Q: What does DFT-r2SCAN give for the V_Se× defect (site 3 of 3) in Pb3Se2Te in P2/m (24-atom cell, chemical potentials of the pure elements)?
A: The formation energy is 2.5 eV.

Task: estimate the optB88-vdW result for Si substituting for B (site 2 of 2) in LiZnBO3 in P-1 (1 in 8).
Answer: computed widest gap near the Fermi level 3.347 eV and computed gap between filled and empty levels 0.000 eV

Task: estimate the DFT-r2SCAN result for Al substituting for Ga (site 1 of 2) in Ti8Ga4CN3 in P-3m1 (25% Al).
Answer: density of states within about 0.4 eV of the Fermi level 0.406 states/eV per atom

Q: What does PET-MAD-S 1.6 (machine-learned potential) give for SnAlMg4 in P4/mmm (remark: without LO-TO splitting)?
A: The highest zone-center phonon is 269 cm-1.

Q: What does DFT-r2SCAN give for a neutral Ir vacancy (site 3 of 3) in Ta3Ir5 in Cmmm (32-atom cell)?
A: The density of states within about 0.4 eV of the Fermi level is 0.620 states/eV per atom.

Q: What does MACE-MPA-0 (machine-learned potential) give for Ti5Cu3 in Im-3m?
A: The Poisson's ratio (Hill average) is 0.337, the longitudinal speed of sound in a polycrystal is 5.280 km/s, the transverse speed of sound in a polycrystal is 2.621 km/s and the elastic Debye temperature is 356.4 K.

Task: estimate the DFT-PBEsol result for a (110)-oriented Al3ZnY4 surface in P4/mmm (10.0 Å slab).
Answer: density of states within about 0.2 eV of the Fermi level 0.601 states/eV per atom

Q: What does rev-vdW-DF2 give for ordered SbGaS0.5Te1.5Se in Cm?
A: The volume is 27 Å³/atom.

Task: estimate the DFT-HSE06 result for the (001) surface of LuVO4 in P2/c (7.6 Å film).
Answer: electron affinity 4.5 eV

Q: What does DFT-PBEsol give for Hf2Sb in Fmmm?
A: The volume is 21 Å³/atom.

Q: What does DFT (LDA) give for the P_Si defect (site 3 of 3) in ordered Si0.5Ge0.1Sn0.4 in I-4m2 (sublattice concentration 1/15)?
A: The computed gap between filled and empty levels is 0.000 eV.

Q: What does DFT-PBEsol give for AlGa2AgLa in I-4m2?
A: The density of states within about 0.4 eV of the Fermi level is 0.293 states/eV per atom.

Q: What does DFT-r2SCAN give for Zn substituting for Ga (2-fold site) in FeGa5 in I4/mcm (1 in 20) (remark: doubtful)?
A: The net spin moment of the cell is 6.804 μB.

Task: estimate the vdW-DF2 result for a (100) slab of AlGa3Zr3 (~10 Å thick, indexed on the ordered crystal's axes).
Answer: density of states within about 0.2 eV of the Fermi level 0.494 states/eV per atom

Q: What does DFT-r2SCAN give for the Co_Cu defect in Al6CuAg in Fm-3m (sublattice concentration 1/4)?
A: The lattice constant a is 7.907 Å, the mean distance from the doped site to its 12 nearest neighbours is 2.744 Å and the change in volume per atom is -1.082 %.

Task: estimate the DFT-HSE06 result for ordered Al0.75Ga0.25P0.25As0.5Sb0.25 in P1.
Answer: volume 24 Å³/atom

Q: What does DFT-r2SCAN give for InPt2La2 in P4/mbm?
A: The volume is 25 Å³/atom.

Task: estimate the BLYP result for Ir3Rh in I4/mmm.
Answer: density of states within about 0.2 eV of the Fermi level 1.029 states/eV per atom

Q: What does DFT-r2SCAN give for SnCrRbSe4 in Pm?
A: The lattice constant a is 6.534 Å, the lattice constant b is 3.850 Å and the lattice constant c is 8.550 Å.

Q: What does HSE06+D3 give for a nanosheet of Pt2SnO6 in C2/m (2 layers thick)?
A: The ionization potential is 8.3 eV.

Q: What does DFT-r2SCAN give for S substituting for O (site 1 of 4) in HfVO4 in C2/m (1 in 24)?
A: The lattice constant a is 13.03 Å, the lattice constant b is 3.819 Å, the lattice constant c is 6.665 Å, the mean distance from the doped site to its 3 nearest neighbours is 2.427 Å and the change in volume per atom is 1.140 %.

Task: estimate the r2SCAN+D3(BJ) result for the S_Hf× defect (site 2 of 4) in ordered Hf0.8Zr0.2S1.8Se0.2 in P3m1 (45-atom supercell).
Answer: mean outward shift of the defect site's first shell of neighbours -0.015 Å and largest shift of a host atom 0.261 Å

Q: What does DFT-HSE06 give for a (11-20)-oriented NiPd2Co2 surface in R3m (7.8 Å slab) (remark: doubtful: the run may have ended in a false, metastable or unconverged electronic or spin state)?
A: The magnetic moment is 1.1 μB/atom.

Task: estimate the TASK result for Fe substituting for Ta (site 2 of 2) in SrTa4O11 in P6322 (1 in 8).
Answer: net spin moment of the cell 3.015 μB and largest spin moment on one atom 3.005 μB